wurtzite cadmium sulphide [P63mc], Li_Cd defect, 1 of 18 replaced by PBE+D3(BJ) (remark: doubtful: it includes the strain energy of another functional's geometry) -> ΔE_sub 0.1 eV
C3Si [P3m1], In substituting for Si, 1 in 9 by SevenNet-l3i5 (machine-learned potential) -> ΔE_sub 4.0 eV
Sc2InAlN4 [P2/m], Sr_Sc defect (site 1 of 2), at a (001) biaxial strain of -0.5% (ordered structure's axes), site fraction 1/8 by MACE-MPA-0 (machine-learned potential) -> ΔE_sub 4.8 eV
Mg2GeHfO6 [R3], Al substituting for Hf, 1 in 4 by PET-OMat-S+D3(BJ) (machine-learned potential) -> ΔE_sub 3.2 eV
HfSSe [P3m1], P_Se defect, 1 of 9 replaced by r2SCAN+D3(BJ) -> ΔE_sub 2.5 eV
CuGaSSe [Cc], Cl_S defect, +0.75% biaxial strain in the (001) plane ({001} in the parent tetragonal cell), 1/8 doping by PET-OMat-S (machine-learned potential) -> ΔE_sub 0.6 eV
fcc chromium dihydride, Sn_Cr defect, 1 of 8 replaced by PET-OMat-S (machine-learned potential) (remark: not the ground state) -> ΔE_sub 2.8 eV
Hf2ZrCN2 [I4/mmm], Mo_Zr defect, 1 of 5 replaced by r2SCAN+SOC (remark: doubtful: it includes the strain energy of another functional's geometry) -> ΔE_sub 2.4 eV
Mo3Sb7 (molybdenum antimonide) [Im-3m], Ge_Sb defect (7-fold site), 1 of 28 replaced by GGA-PBEsol -> ΔE_sub 0.5 eV
Al3PAs2 [Imm2], Te_As defect, 1 of 10 replaced by LDA (remark: doubtful: it includes the strain energy of another functional's geometry) -> ΔE_sub 1.0 eV
4H-silicon carbide, Al_Si defect (site 1 of 2), biaxial ε∥ = +1% on (0001), doping level 1/16 by GGA-PBEsol -> ΔE_sub 1.7 eV
As3SbSe2Te4 [Pm], S substituting for Se (6-fold site), 1 in 8 by r2SCAN+D3(BJ) (remark: doubtful: it includes the strain energy of another functional's geometry) -> ΔE_sub 0.0 eV
GeSb2Te4 (GST124) [R3m], In_Ge defect, 1 of 4 replaced by SevenNet-0 (machine-learned potential) (remark: doubtful: it includes the strain energy of another functional's geometry) -> ΔE_sub -0.5 eV
SrCdPI [Pmm2], In_Cd defect, 1 of 8 replaced by GGA-PBEsol (remark: doubtful) -> ΔE_sub 0.6 eV
demicheleite-(I) (BiSI) [Pnma], Pb substituting for Bi, 1 in 8 by r2SCAN+rVV10 (remark: doubtful: it includes the strain energy of another functional's geometry) -> ΔE_sub 0.7 eV
In3As2Sb [P1], Si_In defect (site 6 of 6), 1 of 12 replaced by PBEsol+D3 (remark: doubtful: it includes the strain energy of another functional's geometry) -> ΔE_sub 0.9 eV
WRuSi [P31m], Al_Si defect (3-fold site), 1 of 9 replaced by r²SCAN -> ΔE_sub 1.0 eV
BP [P3m1], C substituting for P (site 1 of 2), 1 in 18 by LDA (remark: doubtful: it includes the strain energy of another functional's geometry) -> ΔE_sub 1.6 eV
Cu2ZnHfS4 [I-4], Co_Cu defect (site 1 of 2), 1 of 8 replaced by GGA-PBEsol -> ΔE_sub 1.1 eV
CoRhAl6 [P-6m2], Sn_Al defect (next to 3 Rh), 1 of 24 replaced by GGA-PBEsol (remark: doubtful: it includes the strain energy of another functional's geometry) -> ΔE_sub 1.8 eV
Ba2Zr6BCl17 [I4/m], Se_Cl defect (site 4 of 4), 1 of 17 replaced by GGA-PBE (remark: doubtful: it includes the strain energy of another functional's geometry) -> ΔE_sub 2.1 eV
InAl3C3 [P-6m2], Tl_In defect, 1 of 4 replaced by GGA-PBE -> ΔE_sub 0.5 eV
Ta3Nb2 [C2/m], Hf_Ta defect (site 2 of 2), 1 of 15 replaced by LDA -> ΔE_sub 0.3 eV
In3Ga2AlP6 [P1], Hg substituting for In (site 1 of 2), 1 in 9 by SevenNet-l3i5 (machine-learned potential) -> ΔE_sub 1.0 eV
rock salt sodium hydride, Al_Na defect, 1 of 16 replaced by GGA-PBE (remark: doubtful: it includes the strain energy of another functional's geometry) -> ΔE_sub 2.2 eV
In5Al3P4As4 [P1], Sn substituting for In (site 2 of 5), 1 in 10 by GGA-PBEsol (remark: doubtful) -> ΔE_sub 0.9 eV
CaF2 [Fm-3m], O substituting for F, 1 in 32 by SevenNet-l3i5 (machine-learned potential) -> ΔE_sub 4.0 eV
Pb6SSe3Te2 [P3m1], Sb substituting for Pb (site 6 of 6), 1 in 18 by MACE-MPA-0 (machine-learned potential) -> ΔE_sub 1.0 eV
Ti2InN [P63/mmc], Pb_In defect, 1 of 8 replaced by WC (remark: doubtful: it includes the strain energy of another functional's geometry) -> ΔE_sub 0.7 eV
W2Se3Te [P3m1], Sb_Te defect, 1 of 4 replaced by PBE+D3(BJ) -> ΔE_sub 1.1 eV
Ga4TeSe2S [P3m1], I_Te defect, 1 of 4 replaced by PBE+D3(BJ) -> ΔE_sub 0.3 eV
Mo2S3Te [P3m1], Se substituting for Te, 1 in 4 by r2SCAN+D3(BJ) -> ΔE_sub -1.0 eV